DFT results

Compound  Symmetry  Theory  Longitudinal sound velocity vl (polycrystalline average) [km s⁻¹]  Polycrystalline shear wave velocity vs [km s⁻¹]  ΘD (elastic) [K]
AgMnO2  C2/m  r2SCAN+U, from the elastic constants  5.14  2.37  311
Na4GeO4  P-1, no. 2  r2SCAN, from the elastic constants  5.72  3.18  442